First-principles data

In$_{4}$Ga$_{2}$SeS$_{5}$, sheet; PBEsol (remark: doubtful: it includes the strain energy of another functional's geometry); energy of mixing from In2GaSe3 and In2GaS3 as such sheets 0.349 meV/atom